According to HSE06 on r2SCAN geometries, an O atom (bonded to 1 Ga and 2 Zn; 2.49 Å from the defect) at an O vacancy holding two H (charge +2; as one H on metal and a hydroxyl; the missing O was bonded to 2 In, 1 Ga and 1 Zn; nearest metals In at 2.0 Å, Zn at 2.1 Å, Ga at 2.3 Å, In at 2.8 Å and Zn at 3.2 Å) in InGaZnO$_{4}$ (amorphous) (remark: such values missed their lab check; a learned potential made the glass) has a quadrupole coupling C_Q of ¹⁷O of 5.85 MHz.